First-principles data

When Nb2Fe (space group No. 65) is calculated with DFT (r2SCAN), the theoretical density is 8.37 g/cm3, the energy relative to competing phases is 42 meV per atom, the cohesive energy per atom is 5.82 eV per atom and the total density of states (TDOS) at EF is 1.03 per eV per atom.
We ran DFT (r2SCAN) on Fe4Rh (space group No. 87) and found that its theoretical density is 8.75 g/cm3, its energy relative to competing phases is 7 meV per atom, its cohesive energy per atom is 4.95 eV per atom and its total density of states (TDOS) at EF is 0.44 per eV per atom.
When PmP2O6Br (space group P21) is calculated with r2SCAN+rVV10, the theoretical density is 4.12 g/cm3 and the energy relative to competing phases is 45 meV per atom.
We ran r2SCAN+rVV10 on Ho2CrO2S4 (space group No. 14) and found that its theoretical density is 6.08 g/cm3, its energy relative to competing phases is 140 meV per atom and its total density of states (TDOS) at EF is 0.29 per eV per atom.
We ran DFT (r2SCAN) on PbW2O6 (space group No. 123) (ISPIN = 1) and found that its theoretical density is 9.36 g/cm3, its cohesive energy per atom is 6.02 eV per atom and its total density of states (TDOS) at EF is 0.259 per eV per atom.
We ran DFT (r2SCAN) on Hf2CuSi3 (space group No. 194) and found that its theoretical density is 9.55 g/cm3, its energy relative to competing phases is 221 meV per atom, its cohesive energy per atom is 5.49 eV per atom and its total density of states (TDOS) at EF is 0.42 per eV per atom.
When AuIr2O2F8 (space group P-1) is calculated with DFT (r2SCAN), the theoretical density is 6.57 g/cm3, the cohesive energy per atom is 3.63 eV per atom and the total density of states (TDOS) at EF is 0.263 per eV per atom.
We ran DFT (r2SCAN) on Sr3WTe5 (space group No. 10) and found that its theoretical density is 5.80 g/cm3, its energy relative to competing phases is 34 meV per atom, its cohesive energy per atom is 4.11 eV per atom and its total density of states (TDOS) at EF is 0.07 per eV per atom.